DFT results

## reaction Al(acac)I2* → AlI2* + acac* on Al-terminated θ-CuAl2(001), acac: acetylacetonate
harmonic transition-state theory on r²SCAN+rVV10//rev-vdW-DF2 results
remark: the same calculation in rev-vdW-DF2 missed its lab check on barriers; DFT didn't follow the whole path
base-10 logarithm of the reactive sticking coefficient at 300 °C: 0.0

## reaction Ti(CH3CH(CH3)O)4* → Ti(CH3CH(CH3)O)3* + CH3CH(CH3)O* on Si-terminated C54-TiSi2(111) precovered with 17.6 Ti per nm², surface cell area 1.82 nm²
harmonic transition-state theory on rev-vdW-DF2 results
remark: this method missed its lab check on clean surfaces' barriers; only an estimate, as no saddle converged; may be too fast, as any rise to the separated fragments isn't counted
base-10 logarithm of the reactive sticking coefficient at 300 °C: 0.0

## Cl loss from MoOCl4* to give MoOCl3* and Cl* on the Si-terminated (112) facet of tetragonal-phase MoSi2 already carrying 19.4 Mo adatoms per nm², surface cell area 1.24 nm²
harmonic transition-state theory on r²SCAN+rVV10//rev-vdW-DF2 results
remark: the same calculation in rev-vdW-DF2 missed its lab check on clean surfaces' barriers; the saddle has no imaginary mode on a rigid slab; an earlier saddle may be higher; may be too fast, as any rise to the separated fragments isn't counted
base-10 logarithm of the reactive sticking coefficient at 300 °C: 0.0

## the reaction Ru(C6H6)(chd)* → Ru(cyclo[CH2CHCHCHCHCH])(C6H6)* + H* on Ru(0001) precovered with 10.1 H per nm², 1.59 nm² cell, chd: 1,3-cyclohexadiene
harmonic transition-state theory on rev-vdW-DF2 results
remark: this method missed its lab check on clean surfaces' barriers; the search may have missed a lower arrangement of the layer; any barrier to entering the layer is left out; may be too fast, as any rise to the separated fragments isn't counted
log10 of the reactive sticking coefficient at 300 °C, neglecting site blocking by the layer: -1.6

## the reaction chd* → cyclo[CH2CHCHCHCHCH]* + H* on Ir(111) precovered with 11.6 F per nm², 1.03 nm² cell, chd: 1,3-cyclohexadiene
harmonic transition-state theory on r²SCAN+rVV10//rev-vdW-DF2 results
remark: the same calculation in rev-vdW-DF2 missed its lab check on clean surfaces' barriers; any barrier to entering the layer is left out; may be too fast, as any rise to the separated fragments isn't counted
log10 of the reactive sticking coefficient at 300 °C, neglecting site blocking by the layer: 0.0

## the reaction MoO2Cl2* → MoO2Cl* + Cl* on Mo(110) precovered with 7.1 NH per nm², 1.12 nm² cell
harmonic transition-state theory on RPBE//rev-vdW-DF2 results
remark: the layer has a lower arrangement that the search missed; the layer rearranges into a higher form than its reference, and a lower one may exist; the search may have missed a lower arrangement of the layer; may be too fast, as any rise to the separated fragments isn't counted
log10 of the reactive sticking coefficient at 300 °C, neglecting site blocking by the layer: 0.0

## the reaction Rh(C2H4)2(Cp)* → Rh(cyclo[CCHCHCHCH])(C2H4)2* + H* on Rh(111) precovered with 5.1 O per nm², 1.57 nm² cell
harmonic transition-state theory on rev-vdW-DF2 results
remark: this method missed its lab check on clean surfaces' barriers; any barrier to entering the layer is left out; may be too fast, as any rise to the separated fragments isn't counted
log10 of the reactive sticking coefficient at 300 °C, neglecting site blocking by the layer: 0.0

## reaction CO2* → CO* + O* on Al/Ni-terminated NiAl(110) precovered with 4.3 CO per nm², surface cell area 0.94 nm²
harmonic transition-state theory on r²SCAN+rVV10//rev-vdW-DF2 results
remark: the same calculation in rev-vdW-DF2 missed its lab check on clean surfaces' barriers; any barrier to entering the layer is left out; the saddle is mainly another motion than the bond's breaking
log10 of the reactive sticking coefficient at 300 °C, neglecting site blocking by the layer: -0.3